## LiCN [P6₃mc, hexagonal]
r²SCAN results
ρ: 1.28 g/cm^3
decomposition energy ΔEd (compound minus competing phases): 322 meV atom⁻¹
E_coh: 4.98 eV atom⁻¹
expt.: LiCN (orthorhombic, Pnma): density 1.0755 g/cm³

## K₄Ac₇Cl₂₅ [Pm, monoclinic]
HSEsol results
cell volume per atom: 28.8 Å³/atom

## Ce₂RhIn₈ [P4/mmm, tetragonal]
GGA-PBE results
total magnetic moment per atom: 0.17 μB per atom

## α-LiNH₂
HSE06 results
formation energy: -0.53 eV atom⁻¹
expt.: formation enthalpy -179.5 kJ/mol (single crystal, 298 K)

## Be₃MnO₄ [P4̄3m, cubic]
r2SCAN+U results
largest site-resolved magnetic moment: 3.85 Bohr magnetons
saturation magnetization: 0.00 T
energy change from FM to the most stable non-FM ordering: -14 meV per magnetic atom

## Li₄BN₂(N₃) [P4/mmm, tetragonal]
HSE06 results
calculated smallest valence-to-conduction band separation at the same k-point: 4.50 eV

## Li3CaF5 [Immm]
r²SCAN results
cell volume per atom: 10.4 Å³/atom

## Ca7Fe2O9 [P-3m1]
r2SCAN+U results
ρ: 3.85 g/cm^3
decomposition energy ΔEd (compound minus competing phases): 30 meV atom⁻¹

## UV₄P₂ [P4₂/mnm, tetragonal]
r²SCAN results
total magnetic moment per atom: 0.00 μB per atom

## As2O3 [P2/c]
GGA-PBE results
formation energy: -1.02 eV atom⁻¹
expt.: As2O3 (phase not stated): formation enthalpy -656.8 kJ/mol

## TaI2Br3 [Pmmn]
rev-vdW-DF2 results
total magnetic moment per atom: 0.00 μB per atom

## spinel Co₂SiO₄
HSE06 results
HSE06 band gap: 3.63 eV

## Fe₂Ge₂O₇ [C2/m, monoclinic]
HSE06 results
calculated electronic band gap: 3.78 eV

## Ca(O₂)₂ [C2/m, monoclinic]
r2SCAN+rVV10 results
remark: the magnetic order is undecided
total magnetic moment per atom: 0.40 μB per atom

## Li₂ZrBr₄Cl₂ [Cc, monoclinic]
r²SCAN results
ion-clamped dielectric constant (r²SCAN): 3.35

## V₃Re₄Si [Im3̄m, cubic]
r²SCAN results
cell volume per atom: 13.6 Å³/atom